DFT results

Task: estimate the r²SCAN+rVV10 result for a-Ti₀.₆₂Bi₀.₁₇Te₀.₂₁Ox (remark: a learned potential made the glass; this method failed its lab check; its conductivities tend to be low).
Answer: Allen-Feldman thermal conductivity (600 K) 0.928 W/(m K)

Q: What does r²SCAN+rVV10 give for a-Sb–Te–Se–S (39 at.% Sb, 14 at.% Te, 28 at.% Se and 19 at.% S) (remark: a learned potential made the glass; this method failed its lab check; its conductivities tend to be low)?
A: The Allen-Feldman thermal conductivity (100 K) is 0.155 W/(m K), the Allen-Feldman thermal conductivity (150 K) is 0.165 W/(m K), the Allen-Feldman thermal conductivity (200 K) is 0.169 W/(m K), the Allen-Feldman thermal conductivity (250 K) is 0.171 W/(m K), the Allen-Feldman thermal conductivity (400 K) is 0.173 W/(m K) and the Allen-Feldman thermal conductivity (500 K) is 0.174 W/(m K).

Q: What does r²SCAN+rVV10 give for a-Si-Y-Al-O-N (cation ratio Si:Y:Al = 63:25:12, N/(N+O) = 0.23) (remark: a learned potential made the glass; this method failed its lab check; its conductivities tend to be low)?
A: The Allen-Feldman thermal conductivity (100 K) is 0.414 W/(m K), the Allen-Feldman thermal conductivity (150 K) is 0.592 W/(m K), the Allen-Feldman thermal conductivity (200 K) is 0.721 W/(m K), the Allen-Feldman thermal conductivity (250 K) is 0.814 W/(m K), the Allen-Feldman thermal conductivity (400 K) is 0.978 W/(m K) and the Allen-Feldman thermal conductivity (500 K) is 1.04 W/(m K).

Q: What does r²SCAN+rVV10 give for a-As–Sb–Se (5 at.% As, 60 at.% Sb and 35 at.% Se) (remark: a learned potential made the glass; this method failed its lab check; its conductivities tend to be low)?
A: The Allen-Feldman thermal conductivity (600 K) is 0.180 W/(m K).

Task: estimate the r²SCAN+rVV10 result for amorphous C54Si28N18 at 2.683 g/cm³ (remark: a learned potential made the glass; the alloy has partly unmixed; this method failed its lab check; its conductivities tend to be low).
Answer: Allen-Feldman thermal conductivity (600 K) 1.65 W/(m K)

Q: What does r²SCAN+rVV10 give for amorphous silicon germanium oxide (Ge/(Si+Ge) = 0.35) (remark: a learned potential made the glass; this method failed its lab check; its conductivities tend to be low)?
A: The Allen-Feldman thermal conductivity (100 K) is 0.421 W/(m K), the Allen-Feldman thermal conductivity (150 K) is 0.552 W/(m K), the Allen-Feldman thermal conductivity (200 K) is 0.635 W/(m K), the Allen-Feldman thermal conductivity (250 K) is 0.692 W/(m K), the Allen-Feldman thermal conductivity (400 K) is 0.794 W/(m K) and the Allen-Feldman thermal conductivity (500 K) is 0.831 W/(m K).

Q: What does r²SCAN+rVV10 give for a-Hf₀.₅₅Al₀.₄₅Ox (remark: a learned potential made the glass; this method failed its lab check; its conductivities tend to be low)?
A: The Allen-Feldman thermal conductivity (600 K) is 1.10 W/(m K).

Task: estimate the r²SCAN+rVV10 result for amorphous Si52Al20Na16B12 oxide (remark: a learned potential made the glass; this method failed its lab check; its conductivities tend to be low).
Answer: Allen-Feldman thermal conductivity (600 K) 0.948 W/(m K)

Q: What does r²SCAN+rVV10 give for a-Sn₀.₇₃Ga₀.₂₁Zr₀.₀₆Ox (remark: a learned potential made the glass; this method failed its lab check; its conductivities tend to be low)?
A: The Allen-Feldman thermal conductivity (600 K) is 1.01 W/(m K).

Task: estimate the r²SCAN+rVV10 result for amorphous Ga59Sn41 oxide (remark: a learned potential made the glass; this method failed its lab check; its conductivities tend to be low).
Answer: Allen-Feldman thermal conductivity (100 K) 0.464 W/(m K), Allen-Feldman thermal conductivity (150 K) 0.625 W/(m K), Allen-Feldman thermal conductivity (200 K) 0.735 W/(m K), Allen-Feldman thermal conductivity (250 K) 0.811 W/(m K), Allen-Feldman thermal conductivity (400 K) 0.932 W/(m K) and Allen-Feldman thermal conductivity (500 K) 0.969 W/(m K)

Q: What does r²SCAN+rVV10 give for a-Si₀.₆P₀.₃Al₀.₁Ox (remark: a learned potential made the glass; this method failed its lab check; its conductivities tend to be low)?
A: The Allen-Feldman thermal conductivity (100 K) is 0.438 W/(m K), the Allen-Feldman thermal conductivity (150 K) is 0.597 W/(m K), the Allen-Feldman thermal conductivity (200 K) is 0.708 W/(m K), the Allen-Feldman thermal conductivity (250 K) is 0.789 W/(m K), the Allen-Feldman thermal conductivity (400 K) is 0.937 W/(m K) and the Allen-Feldman thermal conductivity (500 K) is 0.991 W/(m K).

Task: estimate the r²SCAN+rVV10 result for a-Ge–Te–S (8 at.% Ge, 9 at.% Te and 83 at.% S) (remark: a learned potential made the glass; this method failed its lab check; its conductivities tend to be low).
Answer: Allen-Feldman thermal conductivity (100 K) 0.136 W/(m K), Allen-Feldman thermal conductivity (150 K) 0.146 W/(m K), Allen-Feldman thermal conductivity (200 K) 0.150 W/(m K), Allen-Feldman thermal conductivity (250 K) 0.152 W/(m K), Allen-Feldman thermal conductivity (400 K) 0.154 W/(m K) and Allen-Feldman thermal conductivity (500 K) 0.155 W/(m K)

Task: estimate the r²SCAN+rVV10 result for a-Zr₀.₄La₀.₃₈Ba₀.₁₅Ge₀.₀₇Ox (remark: a learned potential made the glass; this method failed its lab check; its conductivities tend to be low).
Answer: Allen-Feldman thermal conductivity (100 K) 0.376 W/(m K), Allen-Feldman thermal conductivity (150 K) 0.503 W/(m K), Allen-Feldman thermal conductivity (200 K) 0.591 W/(m K), Allen-Feldman thermal conductivity (250 K) 0.650 W/(m K), Allen-Feldman thermal conductivity (400 K) 0.738 W/(m K) and Allen-Feldman thermal conductivity (500 K) 0.764 W/(m K)

Task: estimate the r²SCAN+rVV10 result for amorphous Zn62Ga17Si12In9 oxide (remark: a learned potential made the glass; this method failed its lab check; its conductivities tend to be low).
Answer: Allen-Feldman thermal conductivity (100 K) 0.443 W/(m K), Allen-Feldman thermal conductivity (150 K) 0.561 W/(m K), Allen-Feldman thermal conductivity (200 K) 0.638 W/(m K), Allen-Feldman thermal conductivity (250 K) 0.689 W/(m K), Allen-Feldman thermal conductivity (400 K) 0.766 W/(m K) and Allen-Feldman thermal conductivity (500 K) 0.790 W/(m K)

Q: What does r²SCAN+rVV10 give for a-In₀.₅₃Ga₀.₂₈Sn₀.₁₂Hf₀.₀₇Ox (remark: a learned potential made the glass; this method failed its lab check; its conductivities tend to be low)?
A: The Allen-Feldman thermal conductivity (100 K) is 0.435 W/(m K), the Allen-Feldman thermal conductivity (150 K) is 0.577 W/(m K), the Allen-Feldman thermal conductivity (200 K) is 0.675 W/(m K), the Allen-Feldman thermal conductivity (250 K) is 0.744 W/(m K), the Allen-Feldman thermal conductivity (400 K) is 0.849 W/(m K) and the Allen-Feldman thermal conductivity (500 K) is 0.881 W/(m K).

Q: What does r²SCAN+rVV10 give for amorphous La49Hf26Ba25 oxynitride with 13% N (remark: a learned potential made the glass; this method failed its lab check; its conductivities tend to be low)?
A: The Allen-Feldman thermal conductivity (600 K) is 0.706 W/(m K).

Task: estimate the r²SCAN+rVV10 result for a-Nb₀.₃₉Si₀.₃₇Ge₀.₂₄Ox (remark: a learned potential made the glass; the cells have voids; this method failed its lab check; its conductivities tend to be low).
Answer: Allen-Feldman thermal conductivity (600 K) 0.735 W/(m K)

Q: What does r²SCAN+rVV10 give for amorphous Si65Mg35 oxynitride with 56% N (remark: a learned potential made the glass; this method failed its lab check; its conductivities tend to be low)?
A: The Allen-Feldman thermal conductivity (100 K) is 0.509 W/(m K), the Allen-Feldman thermal conductivity (150 K) is 0.786 W/(m K), the Allen-Feldman thermal conductivity (200 K) is 0.988 W/(m K), the Allen-Feldman thermal conductivity (250 K) is 1.13 W/(m K), the Allen-Feldman thermal conductivity (400 K) is 1.38 W/(m K) and the Allen-Feldman thermal conductivity (500 K) is 1.47 W/(m K).

Task: estimate the r²SCAN+rVV10 result for a-Si-Al-Sr-Zr-O-N (cation ratio Si:Al:Sr:Zr = 31:23:23:23, N/(N+O) = 0.44) (remark: a learned potential made the glass; this method failed its lab check; its conductivities tend to be low).
Answer: Allen-Feldman thermal conductivity (100 K) 0.382 W/(m K), Allen-Feldman thermal conductivity (150 K) 0.525 W/(m K), Allen-Feldman thermal conductivity (200 K) 0.627 W/(m K), Allen-Feldman thermal conductivity (250 K) 0.700 W/(m K), Allen-Feldman thermal conductivity (400 K) 0.826 W/(m K) and Allen-Feldman thermal conductivity (500 K) 0.868 W/(m K)

Task: estimate the r²SCAN+rVV10 result for a-Al₀.₃₈La₀.₃₁Hf₀.₂₄Zr₀.₀₇Ox (remark: a learned potential made the glass; this method failed its lab check; its conductivities tend to be low).
Answer: Allen-Feldman thermal conductivity (600 K) 0.947 W/(m K)

Q: What does r²SCAN+rVV10 give for amorphous Hf58Nb20Y12La10 oxide (remark: a learned potential made the glass; this method failed its lab check; its conductivities tend to be low)?
A: The Allen-Feldman thermal conductivity (100 K) is 0.407 W/(m K), the Allen-Feldman thermal conductivity (150 K) is 0.559 W/(m K), the Allen-Feldman thermal conductivity (200 K) is 0.673 W/(m K), the Allen-Feldman thermal conductivity (250 K) is 0.756 W/(m K), the Allen-Feldman thermal conductivity (400 K) is 0.891 W/(m K) and the Allen-Feldman thermal conductivity (500 K) is 0.932 W/(m K).

Q: What does r²SCAN+rVV10 give for a-Zr₀.₅₄Ta₀.₂₄Ti₀.₂₂Ox (remark: a learned potential made the glass; this method failed its lab check; its conductivities tend to be low)?
A: The Allen-Feldman thermal conductivity (600 K) is 1.11 W/(m K).

Task: estimate the r²SCAN+rVV10 result for a-Zn₀.₆₄Ga₀.₃₆Ox (remark: a learned potential made the glass; this method failed its lab check; its conductivities tend to be low).
Answer: Allen-Feldman thermal conductivity (600 K) 0.901 W/(m K)

Task: estimate the r²SCAN+rVV10 result for an amorphous solid of 30.0% Si, 70.0% Te by atoms (remark: a learned potential made the glass; this method failed its lab check; its conductivities tend to be low).
Answer: Allen-Feldman thermal conductivity (100 K) 0.0993 W/(m K), Allen-Feldman thermal conductivity (150 K) 0.105 W/(m K), Allen-Feldman thermal conductivity (200 K) 0.108 W/(m K), Allen-Feldman thermal conductivity (250 K) 0.110 W/(m K), Allen-Feldman thermal conductivity (400 K) 0.112 W/(m K) and Allen-Feldman thermal conductivity (500 K) 0.113 W/(m K)